Computed values

wurtzite CdS, Co in an interstitial position; HSE06 hybrid DFT; closest cobalt–sulfur distance, charge state +2 2.30 Å; closest cobalt–sulfur distance, charge state +1 2.31 Å
Co_W–V_S complex in free-standing monolayer 2H-WS₂; HSE06 hybrid DFT (remark: such sites, shapes and spins missed their lab check); nearest-neighbor distance of the Co atom (to S) in the +1 charge state 2.21 Å; Bader charge on Co (q = +1) 0.55 e; total magnetic moment (spin only) in charge state 0 1 Bohr magnetons; nearest-neighbor distance of the Co atom (to S) in the 0 charge state 2.21 Å; Bader charge on Co (q = 0) 0.57 e; total magnetic moment (spin only) in charge state -1 0.0 Bohr magnetons